At the HSE06 level, Hf1 O8 Si1 Sn2 [Pmm2] shows an energy difference ΔE with respect to the Immm ordered configuration of 20.30 meV atom⁻¹.